r²SCAN predicts that NaBiSn2O6 (space group C2/m) has a calculated lowest direct bandgap of 2.705 eV.
r²SCAN gives In2MnSn2S6 (space group C2/m) (remark: doubtful: it includes the strain energy of another functional's geometry) a formation energy per atom of -0.63 eV per atom.
DD-RSH-CAM gives C10H10F6ClN2P (space group #12) (remark: doubtful: the cell may not be fully relaxed) a calculated E_g of 7.66 eV.
WC predicts that Zr4RuRh (space group P4/mmm) has a formation energy per atom of -0.51 eV per atom.
rSCAN gives Tl2HfCl4Br2 (space group #12) (remark: doubtful: it includes the strain energy of another functional's geometry) a formation energy per atom of -1.68 eV per atom.
PBEsol predicts that Cd5Hg3S7Te (space group Cm) has a volume per atom of 26.1 Å3/atom.
HSE06 predicts that Ba2CuFeO3S (space group #129) (same cell size and shape as Sr2CuFeO3S) has a highest spin magnetic moment among all atomic sites of 4.121 Bohr magnetons.
OFR2 predicts that delta-TaN (space group #225) (at 2.5 gigapascals) has a calculated E_g of 0.00 eV. Measurements on TaN (NaCl type, Fm-3m) at ambient pressure find a band gap of 0 eV (a metal, no gap).
PBEsol predicts that Rb2CoF4 (space group #139) (AFM, alternating (110) planes) has a highest spin magnetic moment among all atomic sites of 2.529 Bohr magnetons and an energy difference ΔE relative to the calculation started from ferromagnetic (FM) order of -12.94 meV per Co atom.
WC predicts that AuSn2Bi (space group #166) (remark: doubtful: it includes the strain energy of another functional's geometry) has an energy relative to the P21/m phase of 81.14 meV/atom.
rev-vdW-DF2 gives LiAuH2S2 (space group #6) a formation energy per atom of -0.37 eV per atom.
vdW-DF3-opt2 predicts that S (space group #139) has a bulk modulus B of 29 GPa. In experiments on S (orthorhombic, Fddd), the bulk modulus is 7.7 GPa.
B3LYP predicts that Sn2BeCd3Se6 (space group #156) has a calculated lowest direct bandgap of 1.519 eV.
rev-vdW-DF2 gives TaPt2S2Se4 (space group #156) (uniaxial strain ∥ [11-20]: +1%) a volume per atom of 21.2 Å3/atom.
PBEsol predicts that Rb3CrH6 (space group Fm-3m) has a calculated E_g of 1.84 eV.
PBEsol predicts that Cs2ScI5 (space group P4/mmm) (-1.5% uniaxial strain along [001]) has a calculated E_g of 1.80 eV.